Calculated properties

Interstitial Ni in wurtzite AlN in #186 was studied in r2SCAN with HSE06 band edges (remark: a lower state may be missing; less sure for a partly filled d or f shell; the host's gap may be too narrow), where its E(+/0) - E_VBM equals 2.71 eV and its E_CBM - E(+/0) equals 2.89 eV. A Ca atom occupying a C lattice site in 3C-CSi was studied in r2SCAN with HSE06 band edges (remark: may be too deep; only probably shallow), where its E(+/0) - E_VBM equals 2.18 eV and its E_CBM - E(+/0) equals 0.05 eV.